We ran RPBE on Zn_3 cluster on bare TiSi₂(001) with the C54 (Strukturbericht) structure (lowest form found, including any reaction with the surface) (remark: the same calculation in r2SCAN+rVV10 missed its lab check; it reacts with the surface, and a lower structure may well be missing; the thin slab distorts; the surface is metastable, as it has a lower form) and found that its E_f/atom, referenced to the bulk metal is 0.16 eV and its per-atom atomisation energy of the adsorbed cluster into gas-phase atoms, leaving the clean slab is 0.58 eV.